Computed values

- Cu3O3Pd in C2/c, no. 15, temperature: 300: r2SCAN+U Γ_4ph/Γ_total of heat-carrying phonons at 300 K (r2SCAN+U, BTE) 15.5 %, mean free path at which the normalized cumulative κph reaches 0.5 at 300 K in r²SCAN+U BTE calculations 50.3 nm, increase in κL for isotopically pure versus natural material at 300 K in r2SCAN+U 3.5 %
- LiNiCr(PO4)2 in Cm, temperature: 300: r2SCAN+U Γ_4ph/Γ_total of heat-carrying phonons at 300 K (r2SCAN+U, BTE) 5.9 %, mean free path at which the normalized cumulative κph reaches 0.5 at 300 K in r²SCAN+U BTE calculations 42.2 nm